HSE06 predicts that Ag₄(PO₄)I [P2₁/m] has a calculated Eg (direct) of 1.91 eV.